With hybrid DFT (HSE06), we obtain for V2CdZnO7 in C2 (C2 order with 100% unlike pairs) a calculated band gap of 3.84 eV.